Computed values

YZrBi [I4/mmm], Pb substituting for Bi, 1 in 10 / r²SCAN / ΔE_sub: 0.5 eV
BaCaGeS4 [P2_1/m, no. 11], chlorine on the sulfur site (site 1 of 3), 1-in-16 replacement / r²SCAN (remark: doubtful) / calculated largest eigenvalue gap in the neighborhood of the Fermi level: 1.023 eV
Co7Cu [Fm-3m] / r²SCAN / length of lattice vector a: 7.038 Å
Cd4SSe2Te [I-42m, no. 121], iodine on the selenium site, 1-in-8 replacement / PBEsol / ΔE_sub: 0.8 eV
Th3NpO4Se4 [I4mm, no. 107] / PBEsol / D_calc: 9.958 g cm⁻³ / mean distance to the closest neighbouring atom: 2.591 Å / length of lattice vector a: 5.596 Å / cell parameter along the c axis: 13.98 Å / mean separation ⟨d⟩ between neptunium and its 4 closest neighbors: 2.340 Å / mean separation ⟨d⟩ between thorium and its 4 closest neighbors: 2.384 Å
Hf3ZrSb2As2 [P3m1, no. 156], neutral interstitial arsenic, supercell of 32 atoms / vdW-DF3-opt2 / density of states within about 0.4 eV of the Fermi energy: 0.392 states/eV per atom
BaZrPd2Sb2 [P-3m1], (11-20) surface, 6.8 Å film / PBEsol / specific surface energy: 1.0 J/m2
ordered Zr0.5Ti0.5Pd, thin film exposing the (110) face, slab thickness of about 13 Å, indexed in the ordered cell, Pd atoms nearest the surface replaced with Zn / vdW-DF-cx / density of states within about 0.2 eV of the Fermi energy: 1.097 states/eV per atom / electron spin polarization in an energy window around EF: 10.00 % / largest single-site spin moment (m_max): 1.147 Bohr magnetons
NaAgF2 [R-3m], (100) surface, 13.6 Å film / HISS+SOC / electron affinity: 3.2 eV
BaPd4B [Pnma, no. 62], neutral vacant barium site, 24-atom supercell, referenced to the pure elements / r²SCAN / E_form: 3.5 eV
Hf3ZrC2N2 [P4mm, no. 99], neutral vacant hafnium site (site 1 of 3), supercell of 32 atoms / LDA (remark: doubtful) / density of states within about 0.4 eV of the Fermi energy: 0.235 states/eV per atom
CsSbF4(100) [C2, no. 5], 11.3-Å-thick slab / r²SCAN / specific surface energy: 0.1 J/m2
Sn3Ge3Si [Imm2, no. 44], neutral interstitial silicon, 28-atom supercell, referenced to the pure elements / HSE06 (remark: doubtful: it includes the strain energy of another functional's geometry) / E_form: 2.6 eV
CaLa2Pd, (100) film, about 11 Å thick (on the ordered crystal's own axes), with Ba for the outermost Ca / r²SCAN / work function: 2.5 eV
Y3AuZn2(11-20) [P-3m1, no. 164], 12.5-Å-thick slab / r²SCAN / density of states within about 0.2 eV of the Fermi energy: 0.741 states/eV per atom
Y4O [Pm-3m], Hf substituting for Y (12-fold site), 1 in 32 / r²SCAN / density of states within about 0.4 eV of the Fermi energy: 1.170 states/eV per atom
stannite Cu2CdSiTe4(100), 9.1-Å-thick slab / r²SCAN (remark: doubtful: the cells may differ in a second way, such as a distortion that only some of them made, so their differences needn't come from the stated change) / electron affinity: 4.6 eV
MgSc4Al5(101) [P4/mmm, no. 123], 6.2-Å-thick slab / SOGGA (remark: doubtful: it includes the strain energy of another functional's geometry) / specific surface energy: 1.6 J/m2
MoNiAu2 [P4mm], (110) surface, 5.8 Å film / r²SCAN / mean distance to the closest neighbouring atom: 2.605 Å / z_max − z_min of the slab's atomic positions: 4.215 Å / closest atom–atom distance: 2.398 Å
ordered Cd0.75Zn0.25Te [Pmc2_1, no. 26] / PBEsol / lowest q = 0 optical phonon frequency ν_opt (minus sign if imaginary): 22.44 1/cm
Ti2Co [I4/mmm], (101) surface, 11.3 Å film / SevenNet-l3i5 (machine-learned potential) / specific surface energy: 2.1 J/m2
AuSnInSe3 [Cmcm, no. 63] / r²SCAN+D3(BJ)-ATM (remark: doubtful) / conduction-band effective mass: 0.24 mₑ
PtAg2Cu3 [Pmmm, no. 47], zinc on the silver site, 1-in-12 replacement / r²SCAN+D3(BJ) / ΔE_sub: -1.0 eV
MgY5Sc4 [P4/mmm, no. 123] / PBEsol / compression modulus: 46 GPa